Calculated properties

Task: estimate the r2SCAN result for Sn3IrBa (I4mm, tetragonal).
Answer: number of electrons in occupied 5p states per Ba atom 6.0, occupied Ba 5p band center relative to the Fermi level -13.53 eV, number of electrons in occupied 5d states per Ir atom 8.3, occupied Ir 5d band center relative to the Fermi level -2.47 eV, number of electrons in occupied 5s states per Sn atom 1.5 and occupied Sn 5s band center relative to the Fermi level -7.20 eV

Task: estimate the r2SCAN result for GaBaSi (P6_3/mmc, hexagonal).
Answer: number of electrons in occupied 3p states per Si atom 3.3 and occupied Si 3p band center relative to the Fermi level -2.88 eV

Q: What does r2SCAN give for IrRb2F6 (P-3m1, trigonal)?
A: The number of electrons in occupied 4p states per Rb atom is 6.0, the occupied Rb 4p band centre relative to the VBM is -9.31 eV, the number of electrons in occupied 5d states per Ir atom is 6.4, the occupied Ir 5d band centre relative to the VBM is -3.32 eV, the number of electrons in occupied 2p states per F atom is 5.6 and the occupied F 2p band centre relative to the VBM is -4.40 eV.

Q: What does r2SCAN+rVV10 give for IrAgK2Br6 (R-3, rhombohedral)?
A: The number of electrons in occupied 3p states per K atom is 6.0, the occupied K 3p band centre relative to the VBM is -12.93 eV, the number of electrons in occupied 4d states per Ag atom is 9.9, the occupied Ag 4d band centre relative to the VBM is -3.04 eV, the number of electrons in occupied 5d states per Ir atom is 7.6 and the occupied Ir 5d band centre relative to the VBM is -2.00 eV.

Q: What does r2SCAN+rVV10 give for C8H6ClN2S2 (P21)?
A: The number of electrons in occupied 3p states per S atom is 3.5, the occupied S 3p band centre relative to the VBM is -4.78 eV, the number of electrons in occupied 3p states per Cl atom is 5.1 and the occupied Cl 3p band centre relative to the VBM is -4.17 eV.

Task: estimate the r2SCAN result for Ni4Ti2HfAs4 (Pm, monoclinic).
Answer: number of electrons in occupied 4s states per As atom 1.6, occupied As 4s band center relative to the Fermi level -12.36 eV, number of electrons in occupied 4p states per As atom 3.9 and occupied As 4p band center relative to the Fermi level -4.57 eV

Q: What does r2SCAN give for ZnMg2BaSi (I4mm, tetragonal)?
A: The number of electrons in occupied 5p states per Ba atom is 6.0, the occupied Ba 5p band center relative to the Fermi level is -13.57 eV, the number of electrons in occupied 3d states per Zn atom is 10, the occupied Zn 3d band center relative to the Fermi level is -7.27 eV, the number of electrons in occupied 3p states per Si atom is 4.3 and the occupied Si 3p band center relative to the Fermi level is -1.92 eV.

Task: estimate the r2SCAN result for YRuPd2Ga4 (R-3m).
Answer: number of electrons in occupied 4s states per Ga atom 1.1, occupied Ga 4s band center relative to the Fermi level -7.17 eV, number of electrons in occupied 4p states per Ga atom 2.1 and occupied Ga 4p band center relative to the Fermi level -3.71 eV

Task: estimate the r2SCAN+U result for Ti2Li3Na3F12 (P-1, triclinic).
Answer: number of electrons in occupied 3d states per Ti atom 1.9, occupied Ti 3d band centre relative to the VBM -3.70 eV, number of electrons in occupied 2p states per F atom 5.7 and occupied F 2p band centre relative to the VBM -5.71 eV

Q: What does r2SCAN+rVV10 give for TiTlCsSe3 (C2/m, monoclinic)?
A: The number of electrons in occupied 5p states per Cs atom is 6.0, the occupied Cs 5p band centre relative to the VBM is -7.50 eV, the number of electrons in occupied 6s states per Tl atom is 1.9, the occupied Tl 6s band centre relative to the VBM is -3.66 eV, the number of electrons in occupied 6p states per Tl atom is 1.0 and the number of electrons in occupied 3d states per Ti atom is 2.7.

Task: estimate the r2SCAN result for type-II clathrate Na2CsSi17.
Answer: number of electrons in occupied 5p states per Cs atom 6.0, occupied Cs 5p band center relative to the Fermi level -10.14 eV, number of electrons in occupied 3p states per Si atom 2.9 and occupied Si 3p band center relative to the Fermi level -4.55 eV

Q: What does r2SCAN give for PtZnSbO6 (P-31c, trigonal)?
A: The number of electrons in occupied 3d states per Zn atom is 9.9, the occupied Zn 3d band center relative to the Fermi level is -4.59 eV, the number of electrons in occupied 5d states per Pt atom is 7.4, the occupied Pt 5d band center relative to the Fermi level is -4.22 eV, the number of electrons in occupied 5s states per Sb atom is 0.7 and the occupied Sb 5s band center relative to the Fermi level is -8.17 eV.